1. Si(111), with one Cl on each top Si atom, etch step Cl(g) → Cl (on the site's own Si), with the surface's Si-Si and Si-Si (the named bond) parted (the first reaction of Cl• near the Si-Si back bond of (*Si)2SiCl2; once the site has reacted with 1 Cl2), 1.15 nm² cell: rev-vdW-DF2//r²SCAN+rVV10 (remark: r2SCAN+rVV10 missed its lab check on barriers; an adsorbed atom starts beneath the surface; another bond may react more easily; includes the strain of a crowded layer; its electronic state is in doubt; semilocal DFT tends to lower or remove radicals' barriers) E<sub>a</sub>,rev 2.30 eV